Relaxed structures from a DFT study of interstitial Si near the interface of Si4O5N2 on Si(001)

They can include metastable forms and reference structures, such as a clean host or a free molecule. Learned potentials proposed many of the starting structures, and made any amorphous part.

A periodic cell (H6N22O54Si155, charge +1, net moment 1 μB), relaxed in r2SCAN:
237
Lattice="11.5491 0 0 0 11.5491 0 -0.5436 -0.5228 28.8671" pbc="T T T"
O 10.917 7.291 0.165
O 3.309 11.326 0.32
O 0.403 11.353 0.296
Si 10.308 11.417 0.496
Si 9.3 3.84 0.563
O 5.152 6.024 0.588
Si 4.951 11.252 0.622
Si 2.198 3.556 0.656
Si 4.575 7.535 0.651
Si 5.198 3.28 0.824
Si 9.473 7.447 1.005
Si 2.276 7.59 1.01
Si 1.852 11.353 1.116
Si 9.565 1.788 1.805
O 5.556 8.071 1.839
Si 5.475 5.235 2.031
Si 1.796 5.527 2.016
Si 9.557 9.581 1.956
Si 5.49 1.455 2.134
Si 1.842 1.826 2.232
Si 9.384 5.513 2.223
Si 5.539 9.663 2.281
Si 1.823 9.425 2.374
Si 7.589 1.722 3.257
Si 11.356 1.861 3.406
Si 7.394 5.606 3.408
Si 11.408 5.561 3.421
Si 7.622 9.656 3.382
Si 3.652 5.564 3.498
Si 11.343 9.458 3.508
Si 3.702 1.726 3.628
Si 3.694 9.572 3.734
Si 7.501 3.652 4.725
Si 7.503 7.613 4.693
Si 7.587 -0.063 4.812
Si 11.359 7.502 4.804
Si 11.367 11.451 4.777
Si 3.703 3.691 4.908
Si 11.382 3.706 4.852
Si 3.702 7.517 4.864
Si 3.647 11.452 5.05
Si 9.411 7.537 6.126
Si 1.67 -0.108 6.247
Si 9.481 -0.101 6.186
Si 1.75 3.688 6.228
Si 5.65 3.679 6.205
Si 9.418 3.706 6.154
Si 1.739 7.54 6.176
Si 5.645 7.563 6.172
Si 5.665 11.434 6.217
Si 5.655 5.635 7.538
Si 9.423 5.636 7.529
Si 1.713 9.48 7.525
Si 5.624 9.487 7.541
Si 9.448 9.483 7.5
Si 1.728 1.789 7.605
Si 5.634 1.779 7.587
Si 9.459 1.8 7.562
Si 1.75 5.635 7.567
Si 3.686 1.766 8.909
Si 7.545 1.775 8.939
Si 11.368 1.791 8.95
Si 3.705 5.643 8.899
Si 7.538 5.642 8.937
Si 11.358 5.641 8.913
Si 3.654 9.505 8.858
Si 7.543 9.497 8.9
Si 11.361 9.493 8.893
Si 3.694 3.692 10.247
Si 3.671 7.604 10.238
Si -0.171 -0.152 10.298
Si 3.669 -0.156 10.266
Si 7.524 -0.15 10.305
Si -0.169 3.71 10.285
Si 7.531 3.703 10.271
Si -0.169 7.595 10.261
Si 7.536 7.591 10.273
Si 1.779 3.675 11.62
Si 5.605 3.692 11.619
Si 9.449 3.675 11.617
Si 1.758 7.57 11.633
Si 9.47 7.622 11.62
Si 5.588 7.668 11.601
Si 1.773 -0.152 11.663
Si 5.568 -0.153 11.652
Si 9.456 -0.133 11.663
Si 5.555 5.701 12.836
Si 9.497 5.646 12.859
Si 1.757 1.772 13.039
Si 5.567 1.765 13.004
Si 9.428 1.782 13.034
Si 1.786 5.604 12.951
Si 1.825 9.477 13.045
Si 5.614 9.53 13.102
Si 9.426 9.517 13.056
Si 7.523 5.782 14.048
Si -0.171 5.444 14.253
Si 3.717 5.667 14.306
Si -0.141 9.477 14.332
Si -0.191 1.748 14.391
Si 7.477 1.731 14.377
Si 3.678 1.808 14.423
Si 3.708 9.468 14.522
Si 7.547 9.637 14.515
Si 7.322 3.863 15.285
Si -0.16 7.408 15.54
Si 7.51 7.56 15.588
Si 3.629 3.794 15.742
Si -0.216 -0.172 15.799
Si 3.728 -0.098 15.811
Si -0.286 3.616 15.833
Si 3.762 7.478 15.861
Si 7.607 -0.009 16.054
Si 9.047 3.856 16.76
Si 5.625 4.436 16.815
Si 9.44 7.078 16.795
Si 1.77 6.744 16.901
Si 1.742 0.173 17.016
Si 5.785 6.785 16.965
Si 0.667 9.139 17.039
H 1.788 1.688 17.081
Si 1.698 4.257 17.061
Si 5.57 -0.047 17.313
N 9.276 5.424 17.427
Si 9.644 -0.043 17.493
O 8.299 2.748 17.785
O 5.358 10.097 18.206
O 1.371 7.794 18.255
N 5.642 1.331 18.437
O 6.043 3.94 18.358
N 9.761 7.632 18.427
O 10.238 1.105 18.539
O 6.281 6.962 18.52
O 9.391 10.242 18.486
Si 6.898 2.581 18.619
O 1.976 3.69 18.573
Si 9.696 5.999 18.966
Si 1.839 -0.069 19.369
Si 9.351 8.932 19.439
O 11.139 5.446 19.461
N 3.552 -0.126 19.612
O 3.425 8.633 19.556
Si 4.433 9.925 19.552
Si 4.536 1.302 19.806
Si 1.84 8.342 19.774
Si 7.123 7.032 19.911
Si 10.858 1.305 20.046
N 1.039 1.46 19.962
N 7.777 8.637 20.041
O 7.407 2.293 20.117
Si 1.919 3.007 20.052
N 8.48 5.903 20.135
N 1.185 9.948 20.062
N 3.479 2.5 20.584
O 1.378 7.055 20.696
O 7.552 -0.326 20.816
Si 0.431 5.66 20.841
O 10.362 9.006 20.762
O 5.398 9.689 20.822
O 10.599 -0.034 20.904
O 10.143 2.484 20.902
H 6.12 6.788 20.946
O 1.308 4.258 20.987
Si 7.002 9.726 21.094
Si 7.049 1.162 21.249
Si -0.115 10.17 21.198
N 5.366 1.136 21.351
Si 9.002 5.631 21.749
N 10.741 5.853 22.038
H 2.907 0.495 22.095
Si 3.881 1.589 22.092
O 8.611 4.139 22.228
Si 9.249 2.66 22.275
O 8 1.631 22.466
O 8.088 6.694 22.555
O 7.305 9.264 22.625
O 0.549 10.358 22.668
Si 7.222 7.806 23.337
O 5.635 7.417 23.371
O 10.182 2.449 23.564
O 3.946 2.038 23.653
Si 10.956 6.153 23.733
H 1.182 4.649 23.782
O 10.803 7.74 24.069
Si 1.012 10.884 24.17
N 0.859 5.451 24.31
O 3.226 8.091 24.334
O 2.519 -0.075 24.372
H 7.073 4.362 24.35
O 9.633 5.528 24.455
O 0.056 0.553 24.612
Si 4.703 7.509 24.695
Si 3.583 1.032 24.928
Si 10.493 1.668 24.945
N 7.834 7.741 24.931
N 0.876 9.48 25.127
N 7.102 4.948 25.173
Si 8.378 6.077 25.33
Si 10.903 8.751 25.345
O 4.92 0.268 25.421
O 4.593 6.026 25.38
O 9.789 9.915 25.423
Si 2.197 8.5 25.544
O 9.213 0.923 25.598
N 5.377 8.619 25.822
O 11.018 2.785 25.974
Si 1.348 5.543 25.969
Si 7.058 8.83 26.043
N 7.275 10.552 26.023
O 3.028 1.944 26.141
Si 5.726 5.142 26.172
O 1.806 7.073 26.208
Si 8.902 11.016 26.24
O 2.474 4.462 26.392
Si 5.938 -0.08 26.656
O 10.878 7.91 26.719
O 2.957 9.379 26.655
N 5.095 3.668 26.794
Si 3.402 3.283 27.018
N 0.005 5.252 27.013
N 8.869 6.149 26.951
Si 4.453 9.104 27.174
O 6.497 1.299 27.3
Si -0.392 3.612 27.35
O 6.291 6.035 27.418
Si 10.459 6.507 27.43
O 7.455 8.38 27.559
O 9.233 11.011 27.83
Si 6.08 2.752 27.928
N 5.102 10.541 27.88
Si 7.624 6.793 27.955
O 0.722 2.826 28.205
O 4.377 7.891 28.221
O 9.884 3.586 28.309
O 7.428 3.452 28.48
H 1.211 7.314 28.523
N 3.191 2.985 28.732

A periodic cell (H6N22O54Si155, charge +1, net moment 1 μB), relaxed in r2SCAN:
237
Lattice="11.5491 0 0 0 11.5491 0 -0.5436 -0.5228 28.8671" pbc="T T T"
O 10.914 7.295 0.179
O 3.308 11.334 0.332
O 0.401 11.36 0.307
Si 10.307 11.422 0.507
Si 9.297 3.845 0.572
O 5.148 6.029 0.598
Si 4.95 11.258 0.631
Si 2.196 3.561 0.668
Si 4.573 7.541 0.66
Si 5.194 3.284 0.834
Si 9.469 7.454 1.016
Si 2.273 7.595 1.019
Si 1.85 11.359 1.127
Si 9.566 1.795 1.815
O 5.554 8.075 1.849
Si 5.473 5.24 2.04
Si 1.796 5.534 2.027
Si 9.558 9.587 1.966
Si 5.491 1.46 2.144
Si 1.842 1.832 2.244
Si 9.384 5.518 2.232
Si 5.539 9.669 2.289
Si 1.823 9.43 2.383
Si 7.59 1.729 3.265
Si 11.356 1.868 3.416
Si 7.394 5.611 3.416
Si 11.408 5.567 3.43
Si 7.622 9.662 3.39
Si 3.653 5.569 3.509
Si 11.344 9.465 3.517
Si 3.704 1.733 3.638
Si 3.694 9.578 3.742
Si 7.504 3.659 4.733
Si 7.505 7.619 4.7
Si 7.589 -0.057 4.819
Si 11.361 7.508 4.812
Si 11.368 11.458 4.785
Si 3.706 3.697 4.919
Si 11.384 3.713 4.862
Si 3.704 7.524 4.873
Si 3.648 -0.092 5.058
Si 9.412 7.544 6.133
Si 5.668 -0.109 6.223
Si 9.483 -0.095 6.194
Si 1.752 3.696 6.238
Si 5.655 3.686 6.215
Si 9.42 3.713 6.163
Si 1.742 7.546 6.184
Si 5.649 7.57 6.178
Si 1.672 -0.101 6.255
Si 5.662 5.644 7.546
Si 9.425 5.644 7.537
Si 1.717 9.487 7.533
Si 5.628 9.493 7.547
Si 9.451 9.489 7.507
Si 1.732 1.795 7.613
Si 5.639 1.784 7.592
Si 9.462 1.806 7.569
Si 1.753 5.643 7.576
Si 3.692 1.774 8.914
Si 7.549 1.778 8.947
Si 11.36 5.65 8.92
Si 3.712 5.651 8.904
Si 7.543 5.652 8.948
Si 3.661 9.511 8.863
Si 7.547 9.503 8.907
Si 11.365 9.499 8.898
Si 11.371 1.798 8.956
Si 3.68 7.611 10.243
Si -0.166 -0.146 10.303
Si 3.682 -0.149 10.269
Si 7.53 -0.148 10.315
Si -0.167 3.717 10.289
Si 3.702 3.7 10.25
Si 7.53 3.707 10.272
Si -0.165 7.605 10.269
Si 7.54 7.603 10.286
Si 1.785 3.689 11.618
Si 5.609 3.702 11.626
Si 9.447 3.681 11.613
Si 1.765 7.572 11.635
Si 9.477 7.631 11.633
Si 5.591 7.675 11.615
Si 1.783 -0.145 11.658
Si 5.577 -0.149 11.663
Si 9.465 -0.132 11.675
Si 5.55 5.708 12.848
Si 9.488 5.647 12.856
Si 1.783 1.781 13.027
Si 5.579 1.773 13.009
Si 9.425 1.788 13.035
Si 1.786 5.612 12.959
Si 1.855 9.485 13.038
Si 5.616 9.537 13.118
Si 9.42 9.524 13.084
Si 7.521 5.789 14.054
Si -0.184 5.45 14.241
Si 3.715 5.678 14.318
Si -0.109 9.456 14.321
Si 7.482 1.743 14.393
Si -0.173 1.795 14.358
Si 3.692 1.824 14.426
Si 3.712 9.469 14.545
Si 7.544 9.637 14.542
Si 7.33 3.876 15.299
Si -0.133 7.371 15.577
Si 7.515 7.557 15.605
Si 3.629 3.801 15.747
Si -0.281 -0.097 15.797
Si 3.722 -0.078 15.813
Si -0.272 3.63 15.846
Si 3.74 7.476 15.884
Si 7.584 -0.001 16.07
Si 0.608 9.417 16.75
Si 9.054 3.864 16.774
Si 5.625 4.444 16.821
Si 9.451 7.084 16.81
Si 1.739 0.205 17.029
Si 1.744 6.769 16.969
Si 5.777 6.795 16.974
H 1.677 1.713 17.051
Si 1.715 4.298 17.07
Si 5.551 -0.041 17.334
N 9.295 5.428 17.443
Si 9.602 -0.015 17.526
O 8.293 2.751 17.791
O 5.343 10.103 18.22
N 5.633 1.34 18.449
O 6.04 3.948 18.364
O 1.445 7.573 18.379
N 9.761 7.643 18.436
O 6.284 6.965 18.526
O 9.393 10.249 18.494
O 10.225 1.116 18.564
Si 6.892 2.589 18.63
O 1.974 3.677 18.569
Si 9.709 6.012 18.985
Si 1.828 -0.076 19.391
O 11.147 5.467 19.492
Si 9.352 8.937 19.451
N 3.543 -0.119 19.62
O 3.421 8.644 19.595
Si 4.421 9.927 19.575
Si 4.527 1.309 19.818
Si 1.832 8.304 19.778
Si 7.125 7.04 19.919
N 1.034 1.462 19.974
N 7.774 8.647 20.045
Si 10.855 1.307 20.073
O 7.401 2.298 20.126
Si 1.913 3.017 20.06
N 8.484 5.914 20.146
N 1.176 9.939 20.053
N 3.473 2.508 20.594
O 7.553 -0.317 20.826
O 1.359 7.09 20.819
O 10.353 9.009 20.778
O 5.399 9.707 20.838
O 10.6 -0.036 20.919
O 10.136 2.486 20.923
Si 0.437 5.685 20.876
O 1.31 4.269 20.995
H 6.121 6.796 20.954
Si 7.003 9.734 21.104
Si -0.109 10.164 21.2
Si 7.042 1.168 21.26
N 5.359 1.142 21.361
Si 8.998 5.633 21.763
H 2.899 0.504 22.106
Si 3.874 1.598 22.103
N 10.729 5.843 22.063
O 8.594 4.142 22.239
Si 9.238 2.666 22.293
O 7.989 1.636 22.48
O 8.082 6.694 22.57
O 7.307 9.268 22.634
O 0.555 10.357 22.673
Si 7.219 7.81 23.348
O 5.632 7.424 23.383
O 10.171 2.456 23.581
O 3.94 2.045 23.665
H 1.183 4.658 23.794
Si 10.947 6.152 23.751
O 10.794 7.739 24.088
Si 1.008 10.886 24.174
N 0.853 5.453 24.326
O 3.221 8.098 24.347
O 2.515 -0.071 24.384
H 7.066 4.372 24.363
O 9.627 5.527 24.477
O 0.051 0.555 24.615
Si 4.698 7.515 24.705
Si 3.577 1.037 24.938
N 7.829 7.746 24.944
Si 10.491 1.671 24.956
N 0.871 9.484 25.137
N 7.096 4.953 25.188
Si 8.372 6.082 25.345
O 4.917 0.275 25.432
O 4.588 6.033 25.393
Si 10.899 8.755 25.358
O 9.784 9.918 25.437
O 9.213 0.927 25.615
Si 2.191 8.505 25.555
N 5.372 8.626 25.833
O 11.019 2.788 25.985
Si 1.344 5.549 25.982
N 7.272 10.557 26.034
Si 7.054 8.836 26.054
O 3.023 1.949 26.152
Si 5.721 5.15 26.186
O 1.802 7.079 26.223
Si 8.899 11.02 26.252
O 2.47 4.467 26.409
Si 5.934 -0.074 26.665
O 10.874 7.916 26.735
O 2.951 9.384 26.667
N 5.09 3.674 26.807
Si 3.397 3.287 27.029
N 0.001 5.258 27.027
N 8.863 6.157 26.966
Si 4.448 9.111 27.183
O 6.495 1.305 27.31
Si -0.394 3.616 27.36
O 6.286 6.041 27.433
Si 10.454 6.512 27.443
O 7.447 8.387 27.572
O 9.228 11.013 27.844
Si 6.076 2.757 27.937
N 5.098 10.548 27.89
Si 7.618 6.801 27.967
O 0.716 2.83 28.22
O 4.374 7.899 28.233
O 9.878 3.588 28.315
O 7.422 3.458 28.495
H 1.207 7.319 28.533
N 3.187 2.988 28.744

A periodic cell (H6N22O54Si155, charge +2), relaxed in r2SCAN:
237
Lattice="11.5491 0 0 0 11.5491 0 -0.5436 -0.5228 28.8671" pbc="T T T"
O 10.912 7.293 0.16
O 3.307 11.329 0.336
O 0.397 11.351 0.308
Si 10.3 11.423 0.479
Si 2.19 3.559 0.646
Si 9.294 3.848 0.565
O 5.163 6.024 0.597
Si 4.583 7.535 0.649
Si 4.951 11.258 0.614
Si 5.197 3.284 0.819
Si 9.465 7.446 0.991
Si 2.278 7.587 0.999
Si 1.846 11.353 1.117
Si 9.555 1.79 1.804
O 5.551 8.075 1.847
Si 9.544 9.58 1.948
Si 5.476 5.235 2.038
Si 1.787 5.529 2.019
Si 5.488 1.46 2.138
Si 1.833 1.831 2.237
Si 9.375 5.52 2.227
Si 5.533 9.664 2.293
Si 1.816 9.414 2.375
Si 7.585 1.717 3.259
Si 11.345 1.857 3.403
Si 7.39 5.605 3.416
Si 11.398 5.56 3.419
Si 7.618 9.655 3.388
Si 3.644 5.554 3.496
Si 11.329 9.459 3.499
Si 3.697 1.72 3.625
Si 3.68 9.565 3.739
Si 7.498 3.649 4.727
Si 7.498 7.611 4.7
Si 7.581 -0.067 4.82
Si 11.375 3.705 4.849
Si 11.356 7.5 4.803
Si 11.358 11.446 4.776
Si 3.695 3.683 4.911
Si 3.698 7.505 4.866
Si 3.641 11.444 5.055
Si 9.405 7.533 6.128
Si 1.658 -0.114 6.248
Si 9.475 -0.106 6.19
Si 1.739 3.681 6.224
Si 5.645 3.668 6.203
Si 9.413 3.698 6.153
Si 1.733 7.532 6.176
Si 5.638 7.554 6.177
Si 5.657 11.426 6.225
Si 5.646 5.62 7.54
Si 9.421 5.628 7.527
Si 1.712 9.473 7.524
Si 5.617 9.473 7.55
Si 9.447 9.477 7.502
Si 1.718 1.783 7.602
Si 5.623 1.774 7.592
Si 9.454 1.796 7.564
Si 1.742 5.623 7.566
Si 3.671 1.766 8.911
Si 7.539 1.759 8.938
Si 3.694 5.623 8.904
Si 7.534 5.624 8.936
Si 11.352 5.628 8.916
Si 3.645 9.491 8.869
Si 7.539 9.485 8.902
Si 11.36 9.486 8.891
Si 11.361 1.78 8.95
Si 3.667 7.577 10.24
Si -0.163 -0.161 10.296
Si 3.67 -0.156 10.26
Si 7.529 -0.162 10.308
Si -0.178 3.696 10.287
Si 3.673 3.684 10.268
Si 7.516 3.684 10.271
Si -0.168 7.585 10.255
Si 7.534 7.572 10.267
Si 5.569 -0.153 11.643
Si 9.438 3.616 11.613
Si 5.593 3.67 11.631
Si 1.746 7.561 11.645
Si 9.471 7.612 11.61
Si 5.584 7.65 11.6
Si 1.782 -0.154 11.658
Si 9.467 -0.16 11.66
Si 1.749 3.657 11.656
Si 9.44 5.609 12.802
Si 5.48 5.684 12.836
Si 5.57 1.749 13.025
Si 1.75 5.604 12.968
Si 1.842 9.478 13.035
Si 1.758 1.744 13.067
Si 9.45 1.735 13.059
Si 5.606 9.525 13.075
Si 9.457 9.496 13.058
Si 7.484 5.742 14.037
Si 11.238 5.382 14.317
Si 3.668 5.672 14.334
Si -0.111 9.451 14.338
Si -0.173 1.647 14.44
Si 7.492 1.676 14.39
Si 3.685 1.8 14.447
Si 3.723 9.477 14.519
Si 7.541 9.659 14.465
Si 7.385 3.815 15.31
Si -0.04 7.423 15.529
Si 7.53 7.609 15.57
Si 3.738 -0.103 15.838
Si 3.644 3.798 15.752
Si -0.186 -0.288 15.855
Si -0.233 3.508 15.892
Si 9.421 6.143 15.901
Si 3.762 7.491 15.868
Si 7.625 -0.055 16.101
Si 9.092 3.652 16.844
Si 5.666 4.438 16.808
Si 9.661 8.431 16.824
Si 1.749 0.167 17.05
H 1.711 1.667 17.03
Si 5.813 6.797 16.96
Si 1.733 6.869 16.979
Si 1.742 4.35 17.084
Si 5.564 -0.052 17.357
N 9.291 5.302 17.406
Si 9.68 -0.07 17.544
O 8.248 2.606 17.813
O 1.363 7.86 18.235
O 5.343 10.107 18.256
O 6.066 3.951 18.352
N 9.764 7.8 18.443
O 10.284 1.132 18.532
N 5.606 1.332 18.475
O 6.314 7.029 18.494
O 2.021 3.692 18.554
Si 6.849 2.56 18.665
O 9.415 10.341 18.691
Si 9.711 6.129 18.843
Si 1.821 -0.043 19.392
O 11.145 5.576 19.38
O 3.391 8.675 19.574
Si 9.34 9.002 19.61
Si 4.4 9.947 19.598
N 3.53 -0.102 19.658
Si 1.786 8.396 19.709
Si 4.506 1.317 19.855
Si 7.124 7.074 19.91
N 1.038 1.501 19.968
Si 1.915 3.047 20.049
Si 10.863 1.34 20.062
N 8.522 5.996 20.056
N 7.747 8.683 20.111
N 1.141 10 20.064
O 7.35 2.333 20.168
N 3.468 2.543 20.61
O 1.349 7.128 20.688
Si 0.421 5.739 20.785
O 7.518 -0.286 20.885
O 10.117 2.523 20.883
O 1.277 4.319 20.928
H 6.108 6.754 20.909
O 10.344 9.055 20.913
O 5.36 9.715 20.873
O 10.606 0.024 20.957
Si 6.956 9.77 21.16
Si -0.1 10.227 21.247
Si 7.013 1.204 21.311
N 5.331 1.159 21.404
Si 9.016 5.683 21.684
N 10.74 5.892 22
H 2.845 0.572 22.134
Si 3.847 1.64 22.13
O 8.609 4.196 22.17
Si 9.239 2.713 22.266
O 7.982 1.698 22.501
O 8.09 6.739 22.497
O 7.27 9.299 22.682
O 0.584 10.408 22.701
Si 7.219 7.81 23.333
O 5.636 7.402 23.367
O 10.181 2.489 23.55
O 3.933 2.079 23.694
H 1.21 4.686 23.747
Si 10.955 6.168 23.702
O 10.815 7.751 24.065
Si 1.02 10.916 24.205
H 7.063 4.371 24.333
N 0.849 5.456 24.296
O 3.226 8.101 24.338
O 2.531 -0.061 24.41
O 9.63 5.542 24.422
O 0.064 0.591 24.633
Si 4.701 7.51 24.687
Si 10.479 1.696 24.93
N 7.838 7.735 24.923
Si 3.587 1.051 24.954
N 0.877 9.5 25.147
N 7.103 4.946 25.163
Si 8.383 6.073 25.315
Si 10.906 8.761 25.34
O 4.932 0.289 25.432
O 4.59 6.028 25.379
O 9.789 9.924 25.41
Si 2.196 8.508 25.546
O 9.199 0.934 25.567
N 5.383 8.619 25.818
O 10.976 2.807 25.979
Si 1.343 5.55 25.952
Si 7.065 8.83 26.033
N 7.278 10.553 26.025
O 3.026 1.942 26.179
Si 5.727 5.145 26.162
O 1.798 7.08 26.203
Si 8.904 11.028 26.219
O 2.471 4.47 26.387
Si 5.946 -0.076 26.659
O 10.866 7.923 26.718
O 2.961 9.373 26.667
N 5.093 3.674 26.796
N 8.871 6.141 26.94
Si 3.399 3.298 27.019
N 0.006 5.262 27.009
Si 4.461 9.101 27.169
O 6.506 1.299 27.317
Si -0.399 3.627 27.35
O 6.29 6.033 27.413
Si 10.457 6.515 27.42
O 7.462 8.379 27.55
O 9.245 11.034 27.814
Si 6.082 2.756 27.921
Si 7.626 6.79 27.937
N 5.105 10.541 27.883
O 0.722 2.831 28.194
O 4.393 7.895 28.229
O 9.899 3.609 28.343
O 7.429 3.459 28.478
H 1.208 7.314 28.516
N 3.188 3.004 28.742

A periodic cell (H6N22O54Si155, charge +2), relaxed in r2SCAN:
237
Lattice="11.5491 0 0 0 11.5491 0 -0.5436 -0.5228 28.8671" pbc="T T T"
O 10.91 7.306 0.181
O 3.306 11.33 0.329
O 0.395 11.35 0.302
Si 10.3 11.423 0.49
Si 2.197 3.554 0.638
Si 9.293 3.853 0.583
O 5.154 6.028 0.594
Si 4.949 11.257 0.622
Si 4.573 7.538 0.654
Si 5.207 3.285 0.821
Si 9.461 7.453 1.011
Si 2.27 7.592 1.006
Si 1.846 11.353 1.115
Si 9.556 1.79 1.808
O 5.544 8.073 1.852
Si 5.471 5.238 2.034
Si 1.784 5.526 2.003
Si 9.545 9.587 1.956
Si 5.488 1.46 2.135
Si 1.834 1.83 2.226
Si 9.364 5.523 2.238
Si 5.531 9.666 2.286
Si 1.817 9.424 2.376
Si 7.583 1.72 3.26
Si 11.349 1.859 3.402
Si 7.38 5.61 3.421
Si 11.4 5.56 3.413
Si 7.613 9.658 3.386
Si 3.638 5.56 3.489
Si 11.334 9.459 3.505
Si 3.694 1.727 3.62
Si 3.685 9.573 3.738
Si 7.492 3.65 4.725
Si 7.492 7.616 4.697
Si 7.579 -0.064 4.817
Si 11.376 3.706 4.845
Si 11.353 7.497 4.796
Si 11.358 11.45 4.775
Si 3.691 3.691 4.901
Si 3.691 7.511 4.858
Si 3.638 11.456 5.05
Si 9.413 3.701 6.146
Si 9.406 7.528 6.119
Si 1.66 -0.11 6.245
Si 9.474 -0.107 6.188
Si 1.74 3.685 6.222
Si 5.636 3.677 6.198
Si 1.73 7.534 6.17
Si 5.632 7.557 6.169
Si 5.656 11.433 6.22
Si 5.642 5.628 7.534
Si 9.417 5.627 7.523
Si 1.704 9.472 7.517
Si 5.609 9.478 7.535
Si 9.445 9.468 7.492
Si 1.717 1.787 7.6
Si 5.621 1.784 7.585
Si 9.45 1.8 7.558
Si 1.74 5.629 7.561
Si 3.674 1.758 8.905
Si 7.535 1.784 8.935
Si 11.359 1.782 8.945
Si 3.693 5.632 8.898
Si 7.53 5.63 8.927
Si 11.351 5.629 8.909
Si 3.641 9.494 8.853
Si 7.536 9.479 8.882
Si 11.357 9.48 8.887
Si 3.681 3.681 10.246
Si 3.653 7.591 10.235
Si -0.18 -0.164 10.285
Si 3.661 -0.168 10.256
Si 7.523 -0.16 10.264
Si -0.182 3.699 10.282
Si 7.523 3.711 10.288
Si -0.178 7.579 10.257
Si 7.527 7.571 10.26
Si 1.763 -0.172 11.648
Si 5.583 -0.163 11.609
Si 9.436 -0.142 11.631
Si 1.767 3.628 11.616
Si 5.582 3.684 11.632
Si 9.449 3.663 11.634
Si 1.744 7.559 11.643
Si 9.457 7.618 11.61
Si 5.575 7.669 11.588
Si 5.546 5.715 12.836
Si 1.74 5.562 12.936
Si 9.472 5.65 12.859
Si 1.747 1.731 13.042
Si 5.596 1.731 12.98
Si 9.417 1.75 13.024
Si 1.799 9.467 13.046
Si 9.405 9.518 13.026
Si 5.642 9.536 13.069
Si 7.508 5.781 14.065
Si -0.189 5.401 14.298
Si 3.664 5.591 14.336
Si -0.187 9.491 14.313
Si -0.211 1.653 14.381
Si 3.71 1.71 14.37
Si 7.481 1.714 14.385
Si 3.731 9.488 14.458
Si 7.551 9.646 14.516
Si 7.332 3.854 15.286
Si -0.187 7.474 15.511
Si 7.517 7.566 15.592
Si 3.704 3.649 15.708
Si -0.2 -0.233 15.81
Si 3.733 -0.13 15.832
Si 11.211 3.503 15.802
Si 3.778 7.564 15.888
Si 7.616 -0.012 16.075
Si 1.795 6.178 16.087
Si 9.044 3.854 16.779
Si 5.635 4.417 16.821
Si 9.448 7.079 16.829
Si 1.597 8.579 16.87
Si 1.725 3.874 16.962
Si 5.802 6.769 16.991
Si 1.738 0.094 17.052
H 1.742 1.636 17.076
Si 5.577 -0.052 17.334
N 9.312 5.42 17.431
Si 9.674 -0.036 17.493
O 8.295 2.75 17.79
O 5.347 10.094 18.218
N 5.647 1.336 18.441
O 6.045 3.94 18.362
N 9.757 7.634 18.438
O 1.226 8.007 18.356
O 10.253 1.129 18.524
O 6.316 6.945 18.525
O 9.48 10.229 18.465
Si 6.9 2.579 18.634
O 1.985 3.694 18.553
Si 9.72 6.002 18.985
Si 1.841 -0.043 19.434
O 11.163 5.466 19.47
Si 9.379 8.946 19.453
N 3.562 -0.096 19.618
O 3.389 8.68 19.578
Si 4.422 9.942 19.576
Si 4.544 1.321 19.82
Si 1.786 8.43 19.827
Si 7.152 7.047 19.93
Si 10.854 1.345 20.045
N 1.039 1.499 19.966
N 7.793 8.659 20.033
O 7.412 2.305 20.126
Si 1.931 3.036 20.062
N 8.498 5.908 20.146
N 1.207 10.045 20.201
N 3.491 2.526 20.585
O 1.365 7.112 20.737
O 7.554 -0.311 20.812
O 10.373 9.049 20.779
O 5.406 9.699 20.828
O 10.562 0.02 20.908
O 10.142 2.533 20.888
Si 0.452 5.706 20.851
H 6.132 6.815 20.95
O 1.341 4.302 20.973
Si 7.011 9.739 21.098
Si 7.057 1.174 21.263
Si -0.143 10.24 21.257
N 5.374 1.157 21.362
Si 9.019 5.641 21.769
N 10.754 5.866 22.05
H 2.906 0.528 22.097
Si 3.889 1.615 22.104
Si 9.265 2.675 22.282
O 8.62 4.152 22.251
O 8.018 1.642 22.47
O 8.094 6.712 22.551
O 7.319 9.275 22.624
O 0.443 10.442 22.752
Si 7.228 7.819 23.344
O 5.641 7.436 23.374
O 10.214 2.433 23.553
O 3.956 2.056 23.665
Si 10.969 6.169 23.746
H 1.187 4.656 23.805
O 10.82 7.754 24.086
Si 0.993 10.928 24.233
N 0.867 5.463 24.327
O 3.227 8.107 24.343
O 2.515 -0.052 24.374
H 7.082 4.375 24.35
O 9.639 5.544 24.456
O 0.081 0.604 24.741
Si 4.704 7.519 24.696
Si 3.583 1.047 24.936
N 7.842 7.751 24.936
Si 10.475 1.698 24.973
N 7.109 4.959 25.174
N 0.879 9.502 25.157
Si 8.385 6.086 25.336
O 4.916 0.275 25.43
O 4.597 6.033 25.375
Si 10.906 8.77 25.36
O 9.791 9.934 25.422
O 9.184 0.939 25.586
Si 2.201 8.519 25.555
N 5.381 8.622 25.83
O 10.927 2.849 25.995
Si 1.355 5.564 25.985
Si 7.062 8.836 26.049
N 7.272 10.557 26.026
O 3.027 1.961 26.145
Si 5.73 5.152 26.169
O 1.808 7.095 26.222
Si 8.896 11.03 26.234
O 2.482 4.484 26.41
Si 5.937 -0.075 26.66
O 10.869 7.934 26.737
O 2.966 9.395 26.665
N 5.101 3.678 26.796
Si 3.407 3.297 27.02
N 0.015 5.28 27.035
N 8.873 6.155 26.959
Si 4.46 9.109 27.18
O 6.497 1.303 27.304
Si -0.398 3.646 27.373
O 6.291 6.042 27.419
Si 10.459 6.528 27.444
O 7.458 8.387 27.566
O 9.232 11.031 27.827
Si 6.091 2.761 27.922
N 5.107 10.546 27.889
Si 7.623 6.799 27.955
O 0.737 2.83 28.175
O 4.38 7.899 28.231
O 9.927 3.639 28.397
O 7.452 3.452 28.459
H 1.205 7.331 28.523
N 3.199 2.989 28.736
